Calculated properties

According to MACE-MPA-0 (machine-learned potential), AsBa2I2SbSr2 (P2/m) (remark: without LO-TO splitting) has a highest phonon wavenumber at q = 0 (without LO–TO splitting) of 134 cm-1.
At the DFT-HSE06 level, PtSSe5Sn2 (P3m1) (under 2 GPa pressure) shows a calculated Eg (direct) of 1.549 eV.
At the DFT (LDA) level, Bi3AlS6 (R3m) (on the lattice of Bi3AlSe6) shows a calculated Eg (direct) of 1.050 eV.
At the DFT-r2SCAN level, LaAgTe (P4/nmm) shows a lowest Γ-point phonon frequency excluding acoustic modes (imaginary reported as negative) of 34.67 cm-1.